| compound | system | theory | remark | result |
|---|---|---|---|---|
| process CH3C(O)OOH + SnH3(GeH3) → CH3COOH + SnH3(OGeH3) in the aqueous phase | pure water as a continuum only, non-dissociated solutes at 1 mol/L | LC-ωPBE-D3(BJ)/SMD//B3LYP-D4 | checked against only a few measurements | ΔG_rxn at 25 °C -334.8 kJ/mol |
| process H2O2 + SiH2(OH)(SiH3) → H2O + SiH2(OH)(OSiH3) in the aqueous phase | pure water as a continuum only, non-dissociated solutes at 1 mol/L | DLPNO-CCSD(T)/CBS//B3LYP-D4 plus ωB97M-V/SMD solvation | checked against only a few measurements | ΔG_rxn at 25 °C -546.7 kJ/mol |
| the aqueous reaction HF + SiH3(OSiH3) → SiH3F + SiH3(OH) | undissociated molecules at 1 mol/L in pure water, no explicit solvent | DLPNO-CCSD(T)/CBS//B3LYP-D4 plus ωB97M-V/SMD solvation | checked against only a few measurements; the continuum hydrates HF too weakly | ΔG_rxn at 25 °C -24.0 kJ/mol |
| aqueous reaction CH3C(O)OOH + H14F2Si10 (SMILES F[Si]1(F)[SiH]2[SiH2][SiH]3[SiH2][SiH]([SiH2]2)[SiH2][SiH]1[SiH2]3) → CH3COOH + H14F2OSi10 (SMILES F[Si]1(F)O[SiH]2[SiH2][SiH]3[SiH2][SiH]([SiH2]2)[SiH2][SiH]1[SiH2]3) | pure water as a continuum only, non-dissociated solutes at 1 mol/L | ωB97M-V/C-PCM//B3LYP-D4 | checked against only a few measurements | ΔG_rxn at 25 °C -522.6 kJ/mol |
| process Cl2 + GeH2(GeH3)2 → GeH2Cl(GeH3) + GeH3Cl in the aqueous phase | pure water as a continuum only, non-dissociated solutes at 1 mol/L | PBE0-D3(BJ)/SMD//B3LYP-D4 | checked against only a few measurements | ΔG_rxn at 25 °C -294.6 kJ/mol |
| H2O2 + Ti(OH)3(OTiF(OH)2) → TiF(OH)2(OOH) + Ti(OH)4 (in water) | pure water as a continuum only, non-dissociated solutes at 1 mol/L | LC-ωPBE-D3(BJ)/SMD//B3LYP-D4 | checked against only a few measurements | ΔG_rxn at 25 °C 10.9 kJ/mol |
| process HF + Ge(SiH3)4 → GeF(SiH3)3 + SiH4 in the aqueous phase | pure water as a continuum only, non-dissociated solutes at 1 mol/L | ωB97M-V/SMD//B3LYP-D4 | checked against only a few measurements; the continuum hydrates HF too weakly | ΔG_rxn at 25 °C -15.7 kJ/mol; electronic reaction energy -3.6 kJ/mol |
| conversion of H3PO4 and InCl2(SbH2)(H2O) to P(O)(OH)2(OInCl2(H2O)) and SbH3 in aqueous medium | pure water as a continuum only, non-dissociated solutes at 1 mol/L | ωB97M-V/SMD//B3LYP-D4 | checked against only a few measurements | ΔG_rxn at 25 °C 25.7 kJ/mol; electronic reaction energy 23.6 kJ/mol |
| the aqueous reaction SiF2(GeH3)2 + H2O2 → SiF2(GeH3)(OGeH3) + H2O | undissociated molecules at 1 mol/L in pure water, no explicit solvent | DLPNO-CCSD(T)/CBS//B3LYP-D4 plus ωB97M-V/SMD solvation | checked against only a few measurements | ΔG_rxn at 25 °C -483.1 kJ/mol |
| the aqueous reaction H3PO4 + GeF3(OSiH3) → P(O)(OH)2(OGeF3) + SiH3(OH) | undissociated molecules at 1 mol/L in pure water, no explicit solvent | DLPNO-CCSD(T)/CBS//B3LYP-D4 plus ωB97M-V/SMD solvation | checked against only a few measurements | ΔG_rxn at 25 °C 20.9 kJ/mol |
| the aqueous reaction HF + SiH(OH)(SiH3)2 → SiHF(OH)(SiH3) + SiH4 | undissociated molecules at 1 mol/L in pure water, no explicit solvent | LC-ωPBE-D3(BJ)/SMD//B3LYP-D4 | checked against only a few measurements; the continuum hydrates HF too weakly | ΔG_rxn at 25 °C -129.0 kJ/mol |
| reaction of Si(OH)3(CH3) with H3PO4 in aqueous solution to form CH4 and Si(OH)3(OP(O)(OH)2) | pure water as a continuum only, non-dissociated solutes at 1 mol/L | PBE0-D3(BJ)/SMD//B3LYP-D4 | checked against only a few measurements | ΔG_rxn at 25 °C -86.7 kJ/mol |
| process HF + Si(NH2)(OSiH3)2(NHSiH3) → SiH3(NH2) + SiF(NH2)(OSiH3)2 in the aqueous phase | pure water as a continuum only, non-dissociated solutes at 1 mol/L | ωB97M-V/SMD//B3LYP-D4 | checked against only a few measurements; the continuum hydrates HF too weakly | ΔG_rxn at 25 °C -71.6 kJ/mol; electronic reaction energy -61.8 kJ/mol |
| process HBr + In(OH)2(NH2)(H2O) → NH3 + InBr(OH)2(H2O) in the aqueous phase | pure water as a continuum only, non-dissociated solutes at 1 mol/L | DLPNO-CCSD(T)/CBS//B3LYP-D4 plus ωB97M-V/SMD solvation | checked against only a few measurements | ΔG_rxn at 25 °C -68.0 kJ/mol |
| aqueous reaction H2O2 + [Si(OH)3(OAl(OH)3)]⁻ → [Al(OH)3(OOH)]⁻ + Si(OH)4 | pure water as a continuum only, non-dissociated solutes at 1 mol/L | r²SCAN-D4/SMD//B3LYP-D4 | checked against only a few measurements | ΔG_rxn at 25 °C 28.8 kJ/mol |
| formation of P(O)(OH)2(OAs(OH)2) and As(OH)3 from H3PO4 and As(OH)2(OAs(OH)2) in water | pure water as a continuum only, non-dissociated solutes at 1 mol/L | ωB97M-V/C-PCM//B3LYP-D4 | checked against only a few measurements | ΔG_rxn at 25 °C -3.0 kJ/mol |
| the aqueous reaction H2O2 + Ge(OH)3(OGeH3) → Ge(OH)3(OOH) + GeH3(OH) | undissociated molecules at 1 mol/L in pure water, no explicit solvent | ωB97M-V/SMD//B3LYP-D4 | checked against only a few measurements | ΔG_rxn at 25 °C 20.0 kJ/mol; electronic reaction energy 23.4 kJ/mol |
| the aqueous reaction CH6O6Si4 (SMILES C[Si]12O[SiH]3O[SiH](O[SiH](O3)O1)O2) + H3PO4 → CH9O10PSi4 (SMILES C[Si]1(OP(=O)(O)O)O[SiH]2O[SiH](O)O[SiH](O2)O1) | undissociated molecules at 1 mol/L in pure water, no explicit solvent | r²SCAN-D4/SMD//B3LYP-D4 | checked against only a few measurements | ΔG_rxn at 25 °C -56.4 kJ/mol |
| conversion of SiF(CH3)2(OSiH3) and H3PO4 to SiF(CH3)2(OP(O)(OH)2) and SiH3(OH) in aqueous medium | pure water as a continuum only, non-dissociated solutes at 1 mol/L | ωB97M-V/C-PCM//B3LYP-D4 | checked against only a few measurements | ΔG_rxn at 25 °C 9.9 kJ/mol |
| the aqueous reaction Si(OH)3(NHCH3) + H3PO4 → CH3(NH2) + Si(OH)3(OP(O)(OH)2) | undissociated molecules at 1 mol/L in pure water, no explicit solvent | DLPNO-CCSD(T)/CBS//B3LYP-D4 plus ωB97M-V/SMD solvation | checked against only a few measurements | ΔG_rxn at 25 °C -45.4 kJ/mol |
| process HF + SiH(SiH3)(OSiH3)2 → SiF(SiH3)(OSiH3)2 + H2 in the aqueous phase | pure water as a continuum only, non-dissociated solutes at 1 mol/L | ωB97M-V/SMD//B3LYP-D4 | checked against only a few measurements; the continuum hydrates HF too weakly | ΔG_rxn at 25 °C -127.2 kJ/mol; electronic reaction energy -124.0 kJ/mol |
| the aqueous reaction HCl + Hf(NH2)3(NHHf(NH2)3) → HfCl(NH2)3 + Hf(NH2)4 | undissociated molecules at 1 mol/L in pure water, no explicit solvent | ωB97M-V/C-PCM//B3LYP-D4 | checked against only a few measurements | ΔG_rxn at 25 °C -106.6 kJ/mol |
| the aqueous reaction H3PO4 + Si(OH)3(SiH3) → Si(OH)3(OP(O)(OH)2) + SiH4 | undissociated molecules at 1 mol/L in pure water, no explicit solvent | ωB97M-V/SMD//B3LYP-D4 | checked against only a few measurements | ΔG_rxn at 25 °C -122.2 kJ/mol; electronic reaction energy -126.8 kJ/mol |
| the aqueous reaction H2O + H4O4Si2 (SMILES O[Si]1(O)O[SiH2]O1) → Si(OH)3(OSiH2OH) | undissociated molecules at 1 mol/L in pure water, no explicit solvent | PBE0-D3(BJ)/SMD//B3LYP-D4 | checked against only a few measurements | ΔG_rxn at 25 °C -82.4 kJ/mol |
| process H2O + SiH(OH)(SiH3)2 → Si(OH)2(SiH3)2 + H2 in the aqueous phase | pure water as a continuum only, non-dissociated solutes at 1 mol/L | r²SCAN-D4/SMD//B3LYP-D4 | checked against only a few measurements | ΔG_rxn at 25 °C -76.7 kJ/mol |
| process CH3C(O)OOH + SiH2(OH)(GeH3) → CH3COOH + SiH2(OH)(OGeH3) in the aqueous phase | pure water as a continuum only, non-dissociated solutes at 1 mol/L | ωB97M-V/SMD//B3LYP-D4 | checked against only a few measurements | ΔG_rxn at 25 °C -464.9 kJ/mol; electronic reaction energy -471.9 kJ/mol |
| process HCl + SiH2(SiH3)2 → SiH2Cl(SiH3) + SiH4 in the aqueous phase | pure water as a continuum only, non-dissociated solutes at 1 mol/L | ωB97M-V/SMD//B3LYP-D4 | checked against only a few measurements | ΔG_rxn at 25 °C -83.7 kJ/mol; electronic reaction energy -82.0 kJ/mol |
| process H2O2 + SiF2(OH)(SiH3) → H2O + SiF2(OH)(OSiH3) in the aqueous phase | pure water as a continuum only, non-dissociated solutes at 1 mol/L | PBE0-D3(BJ)/SMD//B3LYP-D4 | checked against only a few measurements | ΔG_rxn at 25 °C -514.2 kJ/mol |
| process HF + GeH2(OH)(GeH3) → GeH4 + GeH2F(OH) in the aqueous phase | pure water as a continuum only, non-dissociated solutes at 1 mol/L | PBE0-D3(BJ)/SMD//B3LYP-D4 | checked against only a few measurements; the continuum hydrates HF too weakly | ΔG_rxn at 25 °C -36.7 kJ/mol |
| aqueous reaction H3PO4 + [Si(OH)3(OIn(OH)3)]⁻ → [P(O)(OH)2(OIn(OH)3)]⁻ + Si(OH)4 | pure water as a continuum only, non-dissociated solutes at 1 mol/L | DLPNO-CCSD(T)/CBS//B3LYP-D4 plus ωB97M-V/SMD solvation | checked against only a few measurements | ΔG_rxn at 25 °C -42.7 kJ/mol |
| aqueous reaction H3PO4 + Zn(OH)(OIn(OH)2(H2O))(H2O)2 → P(O)(OH)2(OIn(OH)2(H2O)) + Zn(OH)2(H2O)2 | pure water as a continuum only, non-dissociated solutes at 1 mol/L | PBE0-D3(BJ)/SMD//B3LYP-D4 | checked against only a few measurements | ΔG_rxn at 25 °C 18.5 kJ/mol |
| conversion of Si(CH3)2(OSiH3)2 and H3PO4 to Si(CH3)2(OSiH3)(OP(O)(OH)2) and SiH3(OH) in aqueous medium | pure water as a continuum only, non-dissociated solutes at 1 mol/L | DLPNO-CCSD(T)/CBS//B3LYP-D4 plus ωB97M-V/SMD solvation | checked against only a few measurements | ΔG_rxn at 25 °C 6.4 kJ/mol |